According to r²SCAN, Ta [Im-3m] (in shear on (123) along [11-1], other stresses relaxed) has a length of the most stretched Ta–Ta bond at 23% shear strain of 3.626 Å, a length of the most stretched Ta–Ta bond at 24.5% shear strain of 3.666 Å, a length of the most stretched Ta–Ta bond at 24.9% shear strain of 3.682 Å, a length of the most stretched Ta–Ta bond at 25.4% shear strain of 3.699 Å and a length of the most stretched Ta–Ta bond at 26.2% shear strain of 3.744 Å.